Compound; System; Theory; Static dielectric constant
wurtzite-kesterite Cu2ZnSiS4; -1.5% biaxial strain in the (001) plane; PBEsol; 9.5